Simulation summary

- barium tungsten oxide (BaW3O10) (P2_1/c): r2SCANh average volume per atom 14.0 A^3/atom
- LaScCd (P4/nmm): r2SCAN average volume per atom 29.4 A^3/atom
- lithium rhodium titanium oxide (LiRhTiO4) (Imma), (110) surface: r2SCAN surface energy 1.21 J/m²
- SrPb2(BO3)2 (P-3): HSE06 computed Eg 4.35 eV
- ZrTi2Ni (Cmcm), (112) surface, no spin: r2SCAN work function Φ 3.97 eV
- K3VO4 (I-42m): HSE06 computed minimum direct energy gap 5.54 eV
- hafnium oxide (HfO2) (P-3m1): r2SCAN r2SCAN-calculated ε_inf 3.69 [experiment: HfO2 (phase not stated): electronic permittivity = 4 (from refractive index squared)]
- NaPd2Te3 (R-3m): r2SCAN compression modulus 28 GPa
- Sr-Zn-Bi compound Sr3Zn2Bi4 (C2/m): r2SCAN compression modulus 34 GPa
- potassium palladium telluride (K2PdTe2) (Immm): r2SCAN magnetic moment 0.00 Bohr magnetons per atom
- CuIn3P2S2 (P-4m2): HSE06 magnetic moment 0.00 Bohr magnetons per atom
- MgHg3Se4 (P-43m): r2SCAN+rVV10 formation energy per atom -0.52 eV per atom
- Sc2BC2 (I4/mmm): isotropic Eliashberg theory in r2SCAN r2SCAN superconducting transition temperature from isotropic Eliashberg theory 0.0 K
- calcium yttrium selenide (Ca2YSe3) (P-3m1): r2SCAN average volume per atom 25.1 A^3/atom
- As2Te2Se (R-3m): an independent-particle absorption spectrum (r2SCAN+rVV10, shifted to G0W0's gap) (remark: by direct transitions alone, 0.23 eV above the indirect gap) absorption onset (α = 1 μm⁻¹) 0.94 eV
- ZrSn(BO3)2 (R-3): rev-vdW-DF2 computed Eg 3.40 eV
- Cu2HgGeSe2S2 (C2): HSE06 computed minimum direct energy gap 0.76 eV
- BeFe2O4 (Pnma), (210) surface: r2SCAN+U surface energy 1.49 J/m²
- Zn3BeTe4 (P-43m): Boltzmann equation in r2SCAN Wigner coherence term as a fraction of the total lattice thermal conductivity at room temperature (r2SCAN, Boltzmann transport) 0.87 %, κph anisotropy ratio (max/min, 300 K, r2SCAN-BTE) 1.00, worst-direction phonon thermal conductivity kph at room temperature (Boltzmann transport, r2SCAN) 15.35 W/m-K, average relative linewidth ⟨Γ/ω⟩ at room temperature from the r2SCAN phonon Boltzmann equation 0.65 %, average lattice thermal conductivity at room temperature from the Boltzmann transport equation with r2SCAN 15.35 W/m-K, average lattice thermal conductivity at room temperature for a grain size of 50 nm (r2SCAN) 4.5 W/m-K
- calcium bismuth oxide (Ca4Bi2O9) (P-3c1): HSE06 computed minimum direct energy gap 3.39 eV, computed Eg^SOC 3.34 eV, ρ 5.56 g/cm3, decomposition energy (negative if stable) -34 meV per atom
- magnesium titanium fluoride (MgTiF6) (R-3): QSGW computed Eg 11.24 eV
- Sc3NiSi3 (C2/m): r2SCAN average volume per atom 16.7 A^3/atom
- GdPt2In7 (I4/mmm): r2SCAN computed Eg 0.00 eV
- corundum-type Mg4Nb2O9: r2SCAN+rVV10 computed Eg 4.15 eV